crystal & symmetry & functional & electron effective mass [m_e] \\
\hline
Br3 Li1 Pb1 & Pm-3m & HSE06 hybrid DFT & 0.59 \\